DFT results

Calculations on the band of the Si-O stretch of O bonded to Hf and Si (mixed with the Hf-O stretch of O bonded to Hf and Si; one mode per cell) at the reacting site after the step O-HfCl3* + H2O2 → O-HfCl2(OOH)* + HCl (earlier: HfCl4 binds at O-H and loses Cl as HCl) on low-cristobalite SiO2(101) (single-silanol coverage: 4.9 nm⁻²) (1.6 nm² cell) with rev-vdW-DF2 (remark: such values missed their lab check in r2SCAN+rVV10; the product may have lower forms) yield a harmonic wavenumber of 987 cm-1.
Calculations on a free-standing HfO2 slab (parent phase: polar orthorhombic Pca21, orientation: (001), cation layers: 6) (polar axis c, 1×2 cell, with 1 × (F⁻ added on the positive face and O replaced by F on the negative face) per 52 Å² cell) with r2SCAN on r2SCAN+rVV10 geometries (remark: not checked against measurements; includes the effect of the field from its faces' net charge; rough, as the bare film leaves this phase) yield an energy change from the bare film (per pair of charges put on the faces, taking up HF and giving off H2O, negative if favorable) of -0.199 eV.
Calculations on H loss from BH2N(C(CH3)(NCH3))(CH3)* to give BHN(C(CH3)(NCH3))(CH3)* + H* on the Ru(0001) facet with rev-vdW-DF2 (remark: this method missed its lab check; a lower, chelated state may have been missed) yield an activation barrier from the adsorbed reactant of 0.16 eV.